Calculated properties

1. reaction of adsorbed MoOF4 with adsorbed AlH3 to form adsorbed AlH3F and MoOF3 on Mo(110): harmonic transition-state theory on optB88-vdW//rev-vdW-DF2 (remark: the same calculation in rev-vdW-DF2 missed its lab check on barriers; a reactant or product has no intact minimum; further bonds break past the saddle) log10 of the forward rate constant in s⁻¹ (200 °C, per site at unit coverages) 8.1, log10 of the forward rate constant in s⁻¹ (300 °C, per site at unit coverages) 8.9, log10 of the forward rate constant in s⁻¹ (400 °C, per site at unit coverages) 9.4